Within r2SCAN+U fit to orders, Monte Carlo, chromium niobium tungsten oxide (Cr4NbW2O14) (P42nm, #102) (transition: Néel) is found to have a Néel temperature by the fit to orders of 82 K.
Within r2SCAN+U fit to orders, Monte Carlo, hollandite-type MnO2 (transition: Néel) is found to have a Néel temperature by the fit to orders of 106 K. Experimentally, it has a Néel temperature of 24.5 K (α, bulk).
B2K3Nb2O12Os (Ima2, #46) (transition: Néel) was studied in r2SCAN fit to orders, Monte Carlo, where its Néel temperature by the fit to orders equals 129 K.
Within r2SCAN fit to orders, Monte Carlo, strontium erbium ruthenium oxide (Sr3Er2Ru12O36) (P-3m1, #164) (transition: Néel) is found to have a Néel temperature by the fit to orders of 218 K.
Within r2SCAN+U fit to orders, Monte Carlo, Cu3WO6 (Pa-3) (transition: Néel) is found to have a Néel temperature by the fit to orders of 19 K.
Within r2SCAN fit to orders, Monte Carlo, the Y-Co-Ni compound Y2CoNi (I41md, #109) (transition: Néel) is found to have a Néel temperature by the fit to orders of 377 K.